Computed values

hydroxylated monoclinic ZrO2(-111), with 4.5 bridging OH per nm², surface Zr atom (bonded to 6 O, and to F of the adsorbate; 1.6 Å below the adsorbate-free surface's top heavy atom) beside intact adsorbed XeF2, coverage 0.75 per nm² | r²SCAN+rVV10 (remark: at best metastable, as a reacted form is lower) | shortest bond length Zr-O: 2.02 Å | longest bond length Zr-O: 2.35 Å | bond length Zr-F (to the adsorbate): 2.36 Å